First-principles data

the aqueous reaction SiF(CH3)2(OSiH3) + H3PO4 → SiF(CH3)2(OP(O)(OH)2) + SiH3(OH), undissociated molecules at 1 mol/L in pure water, no explicit solvent / ωB97M-V/C-PCM//B3LYP-D4 (remark: checked against only a few measurements) / Gibbs energy of reaction at 25 °C 9.9 kJ/mol
amorphous In-Zn-O with In:Zn = 1:2, O atom (bonded to 3 In and 1 Zn at 2.09 to 2.30 Å), defect-free quenched configuration #2 / r2SCAN meta-GGA (remark: such values missed their lab check; a learned potential made the glass) / quadrupole coupling C_Q of ¹⁷O -2.03 MHz / field-gradient asymmetry η 0.83
adsorbate-free Si(001)-2×1 with one C atom on the nearest crystallographically similar top site not bonded to the site, reaction PH3(g) → PH2* + H* (dissociative adsorption) at the two atoms of one dimer (bare Si and bare Si), slab model with a 2.36 nm² lateral cell / transition-state theory on HSE06-D3(BJ)//r2SCAN+rVV10 (remark: r2SCAN+rVV10 missed its lab check on barriers) / log10 of the rate of crossing the barrier in s⁻¹ (from the gas at 1 Torr, per free site, 1000 °C) 4.7 / log10 of the rate constant of crossing the barrier in s⁻¹ (from the adsorbed state, 400 °C) 7.4 / log10 of the rate constant of crossing the barrier in s⁻¹ (from the adsorbed state, 600 °C) 8.5 / log10 of the rate constant of crossing the barrier in s⁻¹ (from the adsorbed state, 800 °C) 9.3 / log10 of the rate constant of crossing the barrier in s⁻¹ (from the adsorbed state, 1000 °C) 9.8
Ti₃SiC₂ (space group P6₃/mmc), vacancy-mediated migration of Al, occupying the Si lattice site, associated with a missing Si atom / optB86b-vdW on r2SCAN geometries (remark: not checked against measurements; activation energies built on it missed their lab check) / migration barrier (within the (001) plane) 0.99 eV / top of the highest hop in which the guest moves (above the lowest guest-vacancy pair) 0.99 eV
(2×1)-reconstructed Si(100) surface with each dimer atom capped by a single F, etch step (*Si)2(*SiF)Si• + CH3Cl(g) → (*Si)2(*SiF)SiCl + CH3(g) (the dangling bond taking Cl from CH3Cl), simulation box with 1.18 nm² in-plane area / transition-state theory on rev-vdW-DF2//r2SCAN+rVV10 (remark: r2SCAN+rVV10 missed its lab check on barriers; semilocal DFT tends to lower or remove radicals' barriers) / log10 of the rate of crossing the barrier in s⁻¹ (from the gas at 1 Torr, per free site, 250 °C) 4.5 / log10 of the rate of crossing the barrier in s⁻¹ (from the gas at 1 Torr, per free site, 600 °C) 4.4 / log10 of the rate constant of crossing the barrier in s⁻¹ (from the adsorbed state, 25 °C) 9.6 / log10 of the rate constant of crossing the barrier in s⁻¹ (from the adsorbed state, 250 °C) 11.0 / log10 of the rate constant of crossing the barrier in s⁻¹ (from the adsorbed state, 600 °C) 11.9
hydroxylated α-Al₂O₃(0001) surface with 15.3 bridging OH groups per nm², gain peak (mostly the O-H stretch of hydrogen-bonded OH bonded to two Al; the higher in wavenumber of 2 such) in the infrared difference spectrum (after less before, reacting groups only, field normal to the surface, 20 cm-1 line width) of the step O-H* + Hf(OMe)4 → O-Hf(OMe)3* + MeOH, computational cell 1.4 nm² in area / r2SCAN+rVV10 (remark: such values missed their lab check in r2SCAN+rVV10; the product may have lower forms) / harmonic wavenumber 3454 cm-1
amorphous In-Ga-Zn oxide (In:Ga:Zn = 3:1:1), O atom (bonded to 2 In, 1 Ga and 1 Zn; 2.73 Å from the defect) at an O vacancy holding one H (charge -1; as H on metal; the missing O was bonded to 2 In and 1 Zn; nearest metals In at 1.6 Å, In at 2.1 Å, In at 2.2 Å, Zn at 2.6 Å and Zn at 3.1 Å) / r2SCAN meta-GGA (remark: not checked against measurements; a learned potential made the glass; it may ionize in a larger cell; metals trap two of the electrons, and in HSE06 such forms are almost never as stable as charge +1; without the cell's charged background, about 0.2 eV higher per unit of positive charge; with the core hole its sign may differ) / initial-state O 1s binding-energy shift (relative to its element's mean in the defect-free film) 0.39 eV / initial-state O 1s binding-energy shift (relative to the same atom without the defect) 0.21 eV
bare W(110), reaction Mo(NMe2)4 → C8H23MoN4* + H* (by C-H scission; Mo(NMe2)4 = tetrakis(dimethylamido)molybdenum) at a full inhibitor layer of acetylacetone (enol) (bound by Hacac → C5H7O2* + ½ H2; 2.7 per nm²), 1.48 nm² cell / r2SCAN+rVV10 (remark: not checked against measurements; a product has no bond to the surface, and might desorb) / reaction energy (from the separated reactants to the adsorbed products) -0.21 eV
gaseous Ir(acac)3, acac: acetylacetonate / PBE0-D3(BJ) / dipole moment 0.02 D / HOMO energy -5.65 eV / theoretical HOMO-LUMO gap 4.68 eV / zero-point energy 898.5 kJ/mol / standard entropy at 298 K 684 J/(mol K)
the gas-phase dissociative ionization e⁻ + V(NEtMe)3 → V(NEtMe)2 + NEtMe⁺ (rearranged) + 2 e⁻ / r2SCAN-D4//ωB97X-D3(BJ) (remark: not checked against measurements) / thermochemical threshold energy at 0 K 8.49 eV
low-density amorphous InGaZnO₄ (4.75 g/cm³), O atom (bonded to 1 In, 1 Ga and 1 Zn at 1.85 to 2.11 Å), defect-free quenched configuration #1 / LAK on r2SCAN geometries (remark: such values missed their lab check; a learned potential made the glass) / quadrupole coupling C_Q of ¹⁷O 5.47 MHz
gaseous GeBr2I, name: dibromoiodogermyl radical / CCSD(T)//ωB97X-D3(BJ) (remark: not checked against measurements) / vertical ionization energy 8.68 eV / adiabatic ionization energy 7.87 eV / adiabatic electron affinity 3.82 eV
HfO₂ in the tetragonal P42/nmc structure with Gd replacing 12.5% of the cations, charge-balanced by vacancies on 3.12% of the O sites, film constrained in plane to the (001) net of the polar phase, biaxially strained by +2%, own lowest-energy orientation, alloy modeled by one Hf₂₈Gd₄O₆₂ SQS / r2SCAN+rVV10 (remark: the tetragonal cell is distorted, and is tetragonal only on average) / effective coordination number of Gd 6.8 / mean bond length of Gd 2.346 Å / effective coordination number of Hf 6.3 / mean bond length of Hf 2.131 Å / effective coordination number of O 3.3 / mean bond length of O 2.150 Å
reaction Cu(iPr-amd)* → Cu* + iPr-amd* on Al-terminated θ-CuAl2(001) precovered with 6.6 CH3 per nm², 1.83 nm² cell, iPr-amd: N,N'-diisopropylacetamidinate / rev-vdW-DF2 (remark: this method missed its lab check on clean surfaces' barriers; the surface itself rearranges; the layer rearranges into a higher form than its reference, and a lower one may exist) / activation barrier from the adsorbed reactant 1.29 eV / energy of the transition state relative to the gas-phase reactant -1.98 eV / energy of the transition state less that on the clean surface, both relative to the gas 1.71 eV
hydroxylated monoclinic ZrO₂(1̄11) with 4.5×10¹⁴ cm⁻² bridging OH groups, reaction O-Zr(C5H5)(NMe2)2* → O-Zr(C5H5)(NMeCH2)* + HNMe2 (hydrogen transfer between ligands; following O-H* + ZrCp(NMe2)3 → O-Zr(C5H5)(NMe2)2* + HNMe2; the grafted Zr is bonded to two O of the surface), slab model with a 1.33 nm² lateral cell / rev-vdW-DF2//r2SCAN+rVV10 (remark: not checked against measurements) / reaction energy (to the separated products) 2.23 eV / reaction energy (to the separated products, at the best site found) 1.69 eV / reaction energy (to the adsorbed products, before desorption) 1.67 eV / desorption energy of the gaseous product 0.56 eV
Al–H bond scission of AlH* to Al* + H* over Rh(111) / harmonic transition-state theory on RPBE//rev-vdW-DF2 (remark: an earlier saddle may be higher) / log10 of the forward rate constant in s⁻¹ (200 °C) 10.7 / log10 of the forward rate constant in s⁻¹ (300 °C) 11.2 / log10 of the forward rate constant in s⁻¹ (400 °C) 11.5 / log10 of the backward rate constant in s⁻¹ (300 °C, per site at unit coverages) 11.4
gas-phase elimination of an atomic chlorine anion from SnCl₂(NH₂)₂⁻ to leave SnCl(NH₂)₂ / ωB97M-V//ωB97X-D3(BJ) (remark: not checked against measurements) / dissociation energy at 0 K 1.78 eV
bare monoclinic HfO2(-111), one impact of a neutral 75 eV Ar atom, incident along the normal, aimed at a point 0.1 Å from the highest Hf atom, on a line that passes 1.69 Å from O at the top and 0.10 Å from Hf 0.9 Å below the top, slab at 0 K, depths below the host's highest atom, negative above it / r2SCAN molecular dynamics (remark: the pseudopotentials make the closest collision's repulsion too high; one trajectory, not a mean) / gain in potential energy (at 0.7 fs) -0.02 eV / gain in potential energy (at 4.1 fs) -0.03 eV / gain in potential energy (at 7.5 fs) 0.06 eV / gain in potential energy (at 10.9 fs) 0.99 eV / gain in potential energy (at 14.4 fs) 8.75 eV / gain in potential energy (at 19.3 fs) 62.11 eV
a-SiCN:H (39 at.% H, Si₃₆N₂₂C₂₈H₅₄), reaction Si-N + HBr → Si-Br + H-N of one molecule with one Si-N bond, single reaction site chosen for low E_product, 1.79 Å bond, first shell of attacked Si: 4 N, of leaving N: 3 Si, θ at N = 112° and 127° relative to the bond / r2SCAN+rVV10 (remark: this method missed its lab check on reaction energies; the glass is a bond-switching model) / reaction energy (from the free gas and the empty glass, negative if favourable) -1.67 eV
one N2 molecule on free-standing monolayer h-BN with a ten-atom hole (two fused rings) whose 8 rim atoms each carry one H, the relaxed defect's two sides differ, and one is called the upper / transition-state theory on RPBE-D3(0) on r2SCAN+rVV10 geometries (remark: not checked against measurements; rough, by a factor of ten or more; no tunnelling) / log10 of the rate of crossing the barrier through the sheet in s⁻¹ (per opening, from the gas at 1 bar, 25 °C) 6.0 / log10 of the rate of crossing the barrier through the sheet in s⁻¹ (per opening, from the gas at 1 bar, 400 °C) 6.4
gaseous MoOF3, name: trifluorooxomolybdenum / ωB97M-V without VV10//ωB97X-D3(BJ) / dipole moment 1.35 D
polar orthorhombic (Pca21) HfO2 with Gd on 6.25% of the cation sites, Sc on 6.25% of the cation sites and compensating vacancies on 3.12% of the O sites, stress-free, one quasi-random Hf28Gd2Sc2O62 cell, uniform polarization reversal with oxygen crossing the cation planes, through Pbcm / r2SCAN meta-GGA (remark: not checked against measurements) / switching barrier 171.2 meV per formula unit / energy of the reversed state relative to the start, with the dopants left in place -1.0 meV per formula unit / spontaneous polarization (half the charge switched along c) 70.1 μC/cm²
bare C54-TiSi2(001), C atom (bonded to 2 H, C and Ga, and to Ti of the surface) of intact adsorbed GaEt3, coverage 0.64 per nm² / r2SCAN on r2SCAN+rVV10 geometries (remark: the thin slab distorts; the surface is metastable, as it has a lower form; at best metastable, as a reacted form is lower) / Bader charge of C (ground state) -0.45 e / Bader charge of C (with the core hole, counting its charge) -1.19 e / adsorbate's gain of Bader electrons with the core hole (which overstates the charge transfer) 0.54
gas-phase dissociative ionization e⁻ + AlH(NHMe) → AlH + NHMe⁺ (rearranged) + 2 e⁻ / PBE0-D3(BJ)//ωB97X-D3(BJ) (remark: not checked against measurements) / thermochemical threshold energy at 0 K 8.88 eV